crystal & symmetry & theory & result \\
\hline
double perovskite Ba$_{2}$ErRuO$_{6}$ & - & r2SCAN meta-GGA & maximum atomic-sphere spin moment excluding 4f moments 1.57 μB \\
Tm-Fe-Sn compound TmFe6Sn6 & P6/mmm & r2SCAN meta-GGA & maximum atomic-sphere spin moment excluding 4f moments 2.71 μB; min E(other magnetic orders) − min E(altermagnetic orders) -297 meV per magnetic atom \\
hexagonal DyMn$_{6}$Sn$_{6}$ & P6/mmm, no. 191 & r2SCAN meta-GGA & maximum atomic-sphere spin moment excluding 4f moments 3.65 μB; min E(other magnetic orders) − min E(altermagnetic orders) -82 meV per magnetic atom \\
ErMnSi & Pnma & r2SCAN meta-GGA & maximum atomic-sphere spin moment excluding 4f moments 3.56 μB; min E(other magnetic orders) − min E(altermagnetic orders) -24 meV per magnetic atom \\